| Compound | Symmetry | System | Theory | Remark | Result |
|---|---|---|---|---|---|
| HgSbAs | R3m | mobile electrons | r2SCAN with spin–orbit coupling | The undoped crystal's own electrons and holes change the coefficient by 10 μV/K or more up to 10²¹ per cm³ at 300 K, up to 10²¹ at 600 K and up to 10²¹ at 900 K, and the second set's often at heavier doping and lower temperature too. Those values hang on the overlap, and on giving electrons and holes the same relaxation time. r2SCAN can close a real gap. HSE06 gives these bands no gap | 600 K Seebeck coefficient when doped to 1e+18 carriers per cubic centimeter -36 uV/K; 600 K Seebeck coefficient when doped to 1e+19 carriers per cubic centimeter -36 uV/K; 600 K Seebeck coefficient when doped to 1e+20 carriers per cubic centimeter -37 uV/K; 600 K Seebeck coefficient when doped to 1e+21 carriers per cubic centimeter -40 uV/K |
| La2ScAlO6 | P2_1/c | absolute temperature 600 K | r²SCAN | - | a-axis κph within one 100 nm crystallite 2.5 W m⁻¹ K⁻¹; b-axis κph within one 100 nm crystallite 2.4 W m⁻¹ K⁻¹; c-axis κph within one 100 nm crystallite 2.2 W m⁻¹ K⁻¹ |
| NpCuPO | P4/nmm | - | r²SCAN | - | E_form -1.90 eV per atom |
| rock-salt calcium monotelluride | - | mobile electrons | HSE06 with spin–orbit coupling | - | 600 K Seebeck coefficient when doped to 1e+18 carriers per cubic centimeter -568 uV/K; 600 K Seebeck coefficient when doped to 1e+19 carriers per cubic centimeter -371 uV/K; 600 K Seebeck coefficient when doped to 1e+20 carriers per cubic centimeter -184 uV/K; 600 K Seebeck coefficient when doped to 1e+21 carriers per cubic centimeter -55 uV/K |
| rubidium triiodide | Pnma | - | r2SCAN+rVV10 and r2SCAN | - | vibrational frequency with the highest IR intensity 155 1/cm; intensity of the strongest infrared line 52.3 km/mol; sum of IR intensities 244 km/mol; frequency of the highest polar LO mode 165 1/cm |
| Ba2SnSbS5 | Cmc21 | - | r2SCAN+rVV10 | has imaginary modes | most negative phonon frequency -126 1/cm; phonon cut-off frequency ν_max 332 1/cm |
| monoclinic double perovskite La2MgHfO6 | - | - | r²SCAN | - | static dielectric constant κ 26.6 |
| Mg3Cr2Si3O12 garnet | - | - | r2SCAN+U | - | E_form -2.92 eV per atom |
| NaYSiS4 | P2_1 | - | r²SCAN | - | phonon cut-off frequency ν_max 600 1/cm; highest zone-centre LO frequency 599 1/cm; phonon band centre 230 1/cm; Debye temperature θD from the average phonon frequency 441 K; width of the largest phonon bandgap 91 1/cm; ZPE 42.8 meV per atom |
| GeMoO4 | I4_1md | - | r2SCAN+U | - | relative change in cell parameter a (%) for a relative volume change of 1% 0.40; percent expansion of the c axis for 1% volume expansion 0.21 |
| hexagonal Al4SiC4 | - | - | r2SCAN with spin–orbit coupling | - | intrinsic thermopower at 900 K -622 uV/K |
| lithium zinc fluorosulphate | Pnma | - | HSE | - | ion-clamped dielectric constant 2.51; refr. index 1.59; linear birefringence 0.036; below-bandgap Fresnel reflectance 0.051; electronic part of the polarisability (αel) 6.93 Å³ per formula unit |
| Nd2Fe2O3Se2 | I4/mmm | - | r²SCAN | - | rms vibrational amplitude of neodymium along a single axis at T = 0 K 0.033 Å; rms vibrational amplitude of iron along a single axis at T = 0 K 0.049 Å; rms vibrational amplitude of oxygen along a single axis at T = 0 K 0.058 Å; rms vibrational amplitude of selenium along a single axis at T = 0 K 0.043 Å |
| Sr2SbH | P4/nmm | absolute temperature 600 K | r2SCAN+rVV10 | - | cubic anharmonicity of the forces at classical thermal amplitudes as a percentage of the harmonic term 25; four-phonon percentage of the total scattering rate of heat-carrying phonons 27; Wigner coherence term as a percentage of total κL 7 |
| NaGeNbO5 | P2_1/c | absolute temperature 300 K | r²SCAN | - | a-axis κph within one 100 nm crystallite 1.8 W m⁻¹ K⁻¹; b-axis κph within one 100 nm crystallite 1.9 W m⁻¹ K⁻¹; c-axis κph within one 100 nm crystallite 1.9 W m⁻¹ K⁻¹ |
| Ge3P4 | P-43m | - | r²SCAN | - | max. longitudinal piezo coefficient e 0.31 C m⁻²; maximum longitudinal piezoelectric strain coefficient 2.7 pC/N; highest piezoelectric d constant for shear deformation 4.6 pC/N; hydrostatic piezoelectric strain coefficient (magnitude) 0.0 pC/N; largest longitudinal piezoelectric voltage constant 19.0 mV m/N; maximum piezoelectric coupling k² for the thickness mode 0.5 % |